compound & system & functional & electronic energy of the S = 3 state relative to the S = 2 state [eV] \\
\hline
gaseous Mn(EtCp)(OH)⁻ & quintet, anion of: (ethylcyclopentadienyl)(hydroxo)manganese & PBE0-D3(BJ)//ωB97X-D3(BJ) & 0.17 \\